LAK predicts that PbSnSi2Ge4 (No. 82) has an alloy formation enthalpy from the I-42d parent compounds SnSiGe2 and PbSiGe2 of 3.215 meV atom⁻¹.